First-principles data

At the scalar-relativistic CCSD(T) level, a single gas-phase pair of neutral S and Bi atoms (lowest electronic state found, relative to the separate atoms) (remark: not checked against measurements; lacks spin-orbit coupling, which matters here) shows an interaction energy at a separation of 1.6 Å of 11.90 eV, an interaction energy at a separation of 1.8 Å of 2.458 eV and an interaction energy at a separation of 2 Å of -1.537 eV. According to ωB97M-V//r2SCAN+rVV10, clean alpha-phase Al<sub>2</sub>O<sub>3</sub>(0001) substrate after BF<sub>3</sub> adsorption (coverage 0.73 per nm², intact) (remark: not checked against measurements; partly dissociated, with a bond stretched by over 18%) has a ΔE<sub>ads</sub> (negative means binding) of -1.74 eV. According to HSE06 ΔSCF on r2SCAN geometries, an O atom (neighbours Zn at 1.93 Å (which has 4 O), Zn at 1.96 Å (4 O), In at 2.12 Å (5 O); 2.46 Å from the defect) at interstitial H (charge -1; as H on metal; nearest metals Zn at 1.6 Å, Zn at 1.7 Å, Zn at 2.7 Å, Zn at 2.8 Å and In at 2.8 Å) in amorphous In-Zn-O with In:Zn = 1:5 (remark: not checked against measurements; a learned potential made the glass; usually not the lowest form at this charge; without the cell's charged background, about 0.2 eV higher per unit of positive charge) has an O 1s core-level shift (CLS) from the mean O binding energy in the pristine film of -0.41 eV. According to r2SCAN + Landauer transport, the fcc Cu(111) / 7.5 C atoms per nm² / fcc Cu(111) junction (listed from the bottom up, close-packed rows parallel, the two leads twinned) (remark: this method missed its lab check on sharp joins of pure metals; an idealized interface; a lower structure may exist) has an area-normalized resistance of 0.567 fΩ m², a mean reflection coefficient for electrons of 38.8 % and a G/A (Landauer) of 0.6833 ×10¹⁵ S/m². At the LAK on r2SCAN geometries level, an In atom (bonded to 6 O; 3.08 Å from the defect) at interstitial H (charge -1; as H on metal; nearest metals In at 1.8 Å, Ga at 2.2 Å, Zn at 2.3 Å, In at 3.1 Å and In at 3.3 Å) in amorphous In-Ga-Zn oxide (In:Ga:Zn = 3:1:2) (remark: such values missed their lab check, which had only other elements; a learned potential made the glass; usually not the lowest form at this charge; the sign means little, as η is near 1) shows a ¹¹⁵In quadrupole coupling C_Q (eQV_zz/h) of 298 MHz. According to ωB97M-V//ωB97X-D3(BJ), gaseous Rh(OH)2⁻ (anion of: dihydroxorhodium) has a spin multiplicity of the lowest electronic state of 3. According to optB88-vdW//r2SCAN+rVV10, the reaction Ta(NtBu)(NMe2)3 → Ta(NtBu)(NMe2)2* + NMe2* (Ta(NtBu)(NMe2)3 = (tert-butylimido)tris(dimethylamido)tantalum) at a full inhibitor layer of aniline (bound by aniline → C6H6N* + ½ H2; 2.0 per nm²), less one molecule per cell, on clean (110) surface of tungsten (1.48 nm² cell) (remark: not checked against measurements) has a ΔE, separated reactants → adsorbed products of -2.00 eV. According to PBEsol, the band of the antisymmetric N-H stretch of hydrogen-bonded NH2 bonded to Si (the lower in wavenumber of 2 such; 3 modes per cell) at the reacting site after the step N-MoF5* + N2H4 → N-MoF4(NHNH2)* + HF (earlier: MoF6 binds at N-H and loses F as HF; one surface proton had also moved) on NH<sub>2</sub>/NH-terminated β-Si<sub>3</sub>N<sub>4</sub>(0001) (6.0 NH<sub>2</sub> nm⁻², 6.0 NH nm⁻²) (1.5 nm² cell) (remark: not checked against measurements; the product may have lower forms) has an IR band intensity per simulation cell (electric field along the surface normal) of 62 km/mol. At the HSE06 on r2SCAN geometries level, a Ga atom (bonded to 4 O; 2.98 Å from the defect) at interstitial H (charge -1; as a hydroxyl; nearest metals In at 2.4 Å, Ga at 2.5 Å, In at 2.5 Å, In at 2.7 Å and Ga at 3.0 Å) in amorphous In-Ga oxide (In:Ga = 1:1) (remark: such values missed their lab check; a learned potential made the glass; metals trap two of the electrons, and in HSE06 such forms are almost never as stable as charge +1; includes a lasting rearrangement of the glass) shows a gallium-71 quadrupolar coupling C_Q of -13.9 MHz. According to RPBE//r2SCAN+rVV10, the reaction H2O → OH* + H* (dissociative adsorption) on bare (0001) face of low quartz (SiO<sub>2</sub>) terminated by siloxane groups (1.44 nm² cell) (remark: r2SCAN+rVV10 missed its lab check on barriers; may be largely strain; the products lie above the transition state; the saddle covers only part of the step) has a transition-state energy above the adsorbed reactants of 1.88 eV and an E<sub>TS</sub> relative to the separated reactants of 1.90 eV. At the r2SCAN-D4/SMD//B3LYP-D4 with 12 explicit outer waters level, the acid dissociation [VO(O<sub>2</sub>)(OH)(H<sub>2</sub>O)<sub>2</sub>] ⇌ [VO(O<sub>2</sub>)(OH)<sub>2</sub>]⁻ + H<sub>2</sub>O + H⁺ in aqueous solution (ligand, in any protonation state: peroxide) (remark: the same calculation in ωB97M-V/SMD missed its lab check; the method's mean absolute error on like measurements is 2.6 log units) shows a pKa (25 °C) of 1.4. At the r²SCAN level, Ru self-diffusion along the coincidence interface of Ru(0001) with Ta-terminated WC-type TaN(0001) (matched at 16:13 surface cells, rotated by 13.9°, TaN strained by 2.2% and 2.2%) (remark: this method missed its lab check; an idealized interface) shows a Ru monovacancy formation energy of 1.39 eV and a Ru self-interstitial atom formation energy of 4.46 eV. According to rev-vdW-DF2, an adlayer of acac on Sc/Si-terminated ScSi(010) (axes c < a < b) (1.16 nm² cell, acac: acetylacetonate) (remark: not checked against measurements) has a Ē_f per adsorbate (θ = 0.9 nm⁻², zero of energy: CH<sub>4</sub>(g), H<sub>2</sub>O(g), H<sub>2</sub>(g)) of 2.17 eV, a Ē_f per adsorbate (θ = 2.6 nm⁻², zero of energy: CH<sub>4</sub>(g), H<sub>2</sub>O(g), H<sub>2</sub>(g)) of 2.05 eV and a Ē_f per adsorbate (θ = 3.4 nm⁻², zero of energy: CH<sub>4</sub>(g), H<sub>2</sub>O(g), H<sub>2</sub>(g)) of 2.21 eV. At the rev-vdW-DF2 level, SiHN(CH<sub>3</sub>)<sub>2</sub>* → SiN(CH<sub>3</sub>)<sub>2</sub>* + H* on Si-terminated TiSi(210) (b < c < a) shows a d(Si–H) at the transition state for the bond being cleaved of 2.04 Å, a magnitude of the TS imaginary frequency with the slab atoms held fixed of 764 1/cm, a Bader charge on the adsorbate in the transition state (net) of -0.59 e and a ZPE correction to E<sub>a</sub>,fwd of -0.09 eV. At the r2SCAN+rVV10 level, a •Si≡O_3 centre near the polar-face 4H-SiC/SiO<sub>2</sub> interface (4.6 Å into the amorphous SiO2 from interface 1, the Si face, (0001), of 4H-SiC against SiO2, total charge 0, reaction: Si• + H2O → Si-OH + H) (remark: one path at one site in one model; a higher saddle may be missing; more than one step, with one saddle converged; not checked against measurements) shows a relative energy of the transition state (zero: separated neutral dangling bond and H<sub>2</sub>O gas molecule) of 0.13 eV. According to r2SCAN+rVV10 on r2SCAN geometries, a single Mg interstitial in amorphous SiO<sub>2</sub> containing one OH group for every six Si atoms (charge +1, Fermi level at mid-gap, mean over cells' lowest sites) (remark: not checked against measurements; the glass is a bond-switching model) has a solution energy referenced to bulk Mg of -0.08 eV and a formation energy with μ_Mg set to the energy of an isolated Mg atom of -1.89 eV. According to HSE06 on r2SCAN geometries, an O atom (bonded to 1 Ga and 3 Zn; 2.97 Å from the defect) at interstitial H (charge +1; as a hydroxyl; nearest metals Zn at 2.4 Å, In at 2.6 Å, Zn at 2.6 Å, Zn at 2.8 Å and In at 2.9 Å) in low-density amorphous InGaZnO<sub>4</sub> (5.24 g/cm³) (remark: such values missed their lab check; a learned potential made the glass; the sign means little, as η is near 1) has a ¹⁷O quadrupole coupling constant (C_Q) of -2.63 MHz. At the HSE06 on r2SCAN geometries level, an O atom (bonded to 2 In and 2 Zn; 3.32 Å from the defect) at interstitial H (charge +1; as a hydroxyl; nearest metals In at 2.3 Å, Zn at 2.5 Å, In at 2.6 Å, Zn at 3.0 Å and In at 3.1 Å) in a-InGaZnO (In:Ga:Zn = 2:1:3) (remark: such values missed their lab check; a learned potential made the glass) shows a ¹⁷O quadrupole coupling constant (C_Q) of -2.08 MHz. At the r2SCAN+rVV10 level, a vacuum-separated HfO<sub>2</sub> (010) slab containing 6 cation layers and constructed from the monoclinic structure (space group P21/c) (with 2 HF taken up on each face per 26 Å² cell) (remark: not checked against measurements; sensitive to the arrangement of H) shows a magnitude of the vacuum-level offset between the two faces of 0.00 eV and an ionization potential change ΔI compared with the bare slab (bulk valence band top to vacuum level, both faces averaged) of -0.72 eV. According to optB88-vdW//rev-vdW-DF2, the reaction AlH(acac)* → Al(acac)* + H* on Mo(110) (acac: acetylacetonate) (remark: this method puts whole depositions too far uphill) has a reaction energy relative to isolated adsorbed species, without coadsorbate interactions of -0.24 eV. According to B3LYP-D4/C-PCM, the fifth transition state in the aqueous cleavage of the Si-N bond of Si(NH2)2(OH)-N(SiH3)2 (a cluster model of silicon nitride) by HF with H3O⁺ (3 further explicit waters, etchant at 1 mol/L, its parts already together, associative path; at this point: 2 H transfers) has a Si-N bond distance (bond to the leaving group) of 1.905 Å and a magnitude of the imaginary wavenumber of 313 1/cm. At the r2SCAN-D4//ωB97X-D3(BJ) level, gaseous Ir(OAc)3 (name: tris(acetato)iridium) (remark: not checked against measurements) shows an ionisation energy (vertical) of 7.66 eV, an adiabatic ionisation energy of 7.52 eV, an adiabatic electron affinity E<sub>ea</sub> of 1.16 eV and an anion VDE of 2.69 eV. At the ωB97M-V//ωB97X-D3(BJ) level, the gas-phase dissociation Si(O)MeF⁻ → SiOF + CH3⁻ (remark: not checked against measurements) shows a dissociation energy (T = 0 K) of 4.45 eV. At the r2SCAN+rVV10 level, polar orthorhombic (Pca21) Hf<sub>0.5</sub>Zr<sub>0.5</sub>O<sub>2</sub> with Ce on 6.25% of the cation sites ((001) film at -3% biaxial strain, one quasi-random Hf15Zr15Ce2O64 cell, lowest unconstrained path found for polarization reversal in 32 formula units) (remark: not checked against measurements; the path passes a structure below both polar states) shows a transition-state energy for polarization switching, relative to the initial polar state of 29.7 meV per formula unit. According to ωB97M-V//ωB97X-D3(BJ), the gas-phase dissociation TeEtCl⁺ → TeEt + Cl⁺ (remark: not checked against measurements) has a dissociation energy (T = 0 K) of 7.43 eV. At the harmonic transition-state theory on optB88-vdW//rev-vdW-DF2 level, HN(CH<sub>3</sub>)<sub>2</sub>* → N(CH<sub>3</sub>)<sub>2</sub>* + H* on the Si-terminated C54-TiSi<sub>2</sub>(111) surface (remark: the same calculation in rev-vdW-DF2 missed its lab check on barriers) shows a log10 of the forward rate coefficient in s⁻¹ at 200 °C of 5.0, a log10 of the forward rate coefficient in s⁻¹ at 300 °C of 6.3, a log10 of the forward rate coefficient in s⁻¹ at 400 °C of 7.3, a 300 °C reverse rate constant per site at unit coverages, log10(k/s⁻¹) of 4.3 and a log10 of the reactive sticking coefficient at 300 °C of -2.3. At the one-shot HSE06 on r2SCAN+rVV10 orbitals and geometries level, a self-standing TiO<sub>2</sub>(100) film of 2 cationic layers derived from the bulk brookite structure (indexed on a 9.2 × 5.4 × 5.1 Å cell, bare) (remark: not checked against measurements; the film left that phase as it relaxed, and what it became depends on the search; one-shot gaps come out too wide in this compound; the k-mesh can miss a band edge) shows an electron affinity averaged over both surfaces of 3.82 eV and a calculated energy gap (counting any surface states) of 5.5 eV. According to a collision-limit estimate on PBE0-D3(BJ), the gas-phase reaction ZrCl3(NH2) → ZrCl3 + NH2 (remark: not checked against measurements) has an upper-bound log10 k(p→∞) at 200 °C, with k in s⁻¹ of -27.8, an upper-bound log10 k(p→∞) at 300 °C, with k in s⁻¹ of -20.0 and an upper-bound log10 k(p→∞) at 400 °C, with k in s⁻¹ of -14.6. According to rev-vdW-DF2//r2SCAN+rVV10, MoF6 adsorbed on Ru(0001) + (2×2)-O_hcp at θ = 1/4 (1.01 nm² cell) (remark: not checked against measurements) has a molecular adsorption energy, E(surface + molecule) − E(surface) − E(molecule) of -0.66 eV. According to ωB97M-V//ωB97X-D3(BJ), gaseous HfCl3(NEt2) (name: trichloro(diethylamido)hafnium) (remark: not checked against measurements) has an ionisation energy (vertical) of 8.96 eV, an adiabatic ionisation energy of 8.32 eV, an adiabatic electron affinity E<sub>ea</sub> of 0.64 eV and an anion VDE of 1.59 eV. According to PBEsol + Kubo-Greenwood, randomly placed Al atoms on Au sites in AuAl2 [Fm-3m] (5.8 per 100 lattice sites, or 17% of the Au sites, atoms at rest, averaged over directions) (remark: not checked against measurements; spin-orbit coupling, which is left out, would probably raise it) has a residual resistivity ρ<sub>0</sub> of 14.6 μΩ cm and a ratio of residual resistivity ρ<sub>0</sub> to defect content of 2.5 μΩ cm per % of sites. At the transition-state theory on rev-vdW-DF2//r2SCAN+rVV10 level, the reaction Ru(EtCp)2 → C14H17Ru* + H* (by C-H scission, on the surface's metal atoms; Ru(EtCp)2 = bis(ethylcyclopentadienyl)ruthenium) at a full inhibitor layer of bis(dimethylamino)dimethylsilane (bound by SiMe2(NMe2)2 → SiC4H12N* + C2H6N*; 1.1 per nm²) on clean (100)-oriented TiN surface (1.78 nm² cell, gas at 10 Pa) (remark: not checked against measurements; assumes that the H is carried off; from a constrained structure, not a true saddle; other bonds change too; with estimated vibrations) shows a log₁₀ of the net reaction rate per surface site (s⁻¹) at 150 °C, side reactions ignored of -12.4, a log₁₀ of the net reaction rate per surface site (s⁻¹) at 250 °C, side reactions ignored of -10.2 and a log₁₀ of the net reaction rate per surface site (s⁻¹) at 350 °C, side reactions ignored of -8.7.